Within transition-state theory on rev-vdW-DF2//r2SCAN+rVV10, RuO4 adsorbed on non-crystalline Si3N4 with areal densities of 4.3 F and 4.3 NH per square nanometre (lateral cell area 1.16 nm², under 10 Pa of gas) (remark: not checked against measurements; one patch of a glass that a learned potential made; the slab has a lower form) is found to have a log10(equilibrium coverage) of the molecularly adsorbed species at 250 °C, as a fraction of sites and with reactions neglected of -7.5.

Within transition-state theory on optB88-vdW//r2SCAN+rVV10, Si2Cl6 adsorbed on bare W(110) (1.13 nm² cell, gas at 10 Pa) (remark: not checked against measurements; a lower, reacted state exists) is found to have a log10(equilibrium coverage) of the molecularly adsorbed species at 250 °C, as a fraction of sites and with reactions neglected of -7.3.

HfCl4 adsorbed on a full inhibitor layer of (dimethylamino)trimethylsilane (bound by SiMe3(NMe2) + H* → SiC3H9* + C2H7N; 2.5 per nm²), less one molecule per cell, on a-HfO2 with an OH site density of 6.7 sites/nm² (lateral cell area 1.19 nm², under 10 Pa of gas) was studied in transition-state theory on HSE06-D3(BJ)//r2SCAN+rVV10 (remark: not checked against measurements; one patch of a glass that a learned potential made; with estimated vibrations), where its log10(equilibrium coverage) of the molecularly adsorbed species at 250 °C, as a fraction of sites and with reactions neglected equals 0.0.

Tricarbonyl(2,3-dimethylbutadiene)ruthenium adsorbed on a full inhibitor layer of bis(dimethylamino)dimethylsilane (bound by SiMe2(NMe2)2 + H* → SiC4H12N* + C2H7N; 2.1 per nm²) on a-SiO2 with an OH site density of 4.1 sites/nm² (lateral cell area 1.45 nm², under 10 Pa of gas) was studied in transition-state theory on ωB97M-V//r2SCAN+rVV10 (remark: not checked against measurements; one patch of a glass that a learned potential made; the slab has a lower form; with estimated vibrations), where its log10(equilibrium coverage) of the molecularly adsorbed species at 250 °C, as a fraction of sites and with reactions neglected equals -7.6.

Dicarbonyl(methylcyclopentadienyl)(nitrosyl)molybdenum adsorbed on a full inhibitor layer of acetic acid (bound by AcOH → C2H3O2* + ½ H2; 5.6 per nm²) on clean (100) surface of TiN (lateral cell area 1.78 nm², under 10 Pa of gas) was studied in transition-state theory on r2SCAN+rVV10 (remark: not checked against measurements; with estimated vibrations), where its log10(equilibrium coverage) of the molecularly adsorbed species at 250 °C, as a fraction of sites and with reactions neglected equals -9.9.

Within transition-state theory on rev-vdW-DF2//r2SCAN+rVV10, bis(cyclopentadienyl)ruthenium adsorbed on a full inhibitor layer of butylphosphonic acid (bound by BuPO3H2 → PC4H10O3* + ½ H2; 5.7 per nm²), less one molecule per cell, on bare Ru(0001) (1.57 nm² cell, gas at 10 Pa) (remark: not checked against measurements; the reference layer relaxed to a lower form; with estimated vibrations) is found to have a log10(equilibrium coverage) of the molecularly adsorbed species at 250 °C, as a fraction of sites and with reactions neglected of -9.0.

Bis(acetylacetonato)dioxomolybdenum adsorbed on a full inhibitor layer of butanethiol (bound by BuSH → C4H9S* + ½ H2; 5.9 per nm²) on bare Mo(110) surface (lateral cell area 1.54 nm², under 10 Pa of gas) was studied in transition-state theory on rev-vdW-DF2//r2SCAN+rVV10 (remark: not checked against measurements; with estimated vibrations), where its log10(equilibrium coverage) of the molecularly adsorbed species at 250 °C, as a fraction of sites and with reactions neglected equals -8.9.

Tetrakis(dimethylamido)hafnium adsorbed on a full inhibitor layer of ethanol (bound by EtOH + OH* → C2H5O* + H2O; 3.4 per nm²) on model native oxide of Mo: a-MoO3, 4.1 OH nm⁻² (lateral cell area 1.46 nm², under 10 Pa of gas) was studied in transition-state theory on HSE06-D3(BJ)//r2SCAN+rVV10 (remark: not checked against measurements; one patch of a glass that a learned potential made; with estimated vibrations), where its log10(equilibrium coverage) of the molecularly adsorbed species at 250 °C, as a fraction of sites and with reactions neglected equals -1.1.

Within transition-state theory on optB88-vdW//r2SCAN+rVV10, tetrakis(dimethylamido)hafnium adsorbed on a full inhibitor layer of trimethoxy(propyl)silane (bound by Si(nPr)(OMe)3 + H* → SiC5H13O2* + CH4O; 2.3 per nm²) on hydroxylated m-ZrO2(-111) slab carrying 4.5 bridging OH per nm² (lateral cell area 1.33 nm², under 10 Pa of gas) (remark: not checked against measurements; with estimated vibrations) is found to have a log10(equilibrium coverage) of the molecularly adsorbed species at 250 °C, as a fraction of sites and with reactions neglected of -8.4.

Within transition-state theory on optB88-vdW//r2SCAN+rVV10, tricarbonyl(trimethylenemethane)ruthenium adsorbed on a full inhibitor layer of acetic acid (bound by AcOH + OH* → C2H3O2* + H2O; 3.4 per nm²) on OH-terminated a-WO3 (4.1 OH/nm²) as a model for tungsten native oxide (lateral cell area 1.46 nm², under 10 Pa of gas) (remark: not checked against measurements; one patch of a glass that a learned potential made; with estimated vibrations) is found to have a log10(equilibrium coverage) of the molecularly adsorbed species at 250 °C, as a fraction of sites and with reactions neglected of -6.2.

MoOCl4 adsorbed on a full inhibitor layer of acetic acid (bound by AcOH + OH* → C2H3O2* + H2O; 5.4 per nm²) on amorphous Al2O3 with 7.2 OH per nm² (1.11 nm² cell, gas at 10 Pa) was studied in transition-state theory on r2SCAN+rVV10 (remark: not checked against measurements; one patch of a glass that a learned potential made; the reference layer relaxed to a lower form; the slab has a lower form; with estimated vibrations), where its log10(equilibrium coverage) of the molecularly adsorbed species at 400 °C, as a fraction of sites and with reactions neglected equals -6.2.

Within transition-state theory on optB88-vdW//r2SCAN+rVV10, tetrakis(dimethylamido)hafnium adsorbed on a full inhibitor layer of diethyl sulfide (bound by Et2S → C4H9S* + ½ H2; 2.7 per nm²), less one molecule per cell, on bare Cu(111) surface (lateral cell area 1.48 nm², under 10 Pa of gas) (remark: not checked against measurements; with estimated vibrations) is found to have a log10(equilibrium coverage) of the molecularly adsorbed species at 250 °C, as a fraction of sites and with reactions neglected of -4.6.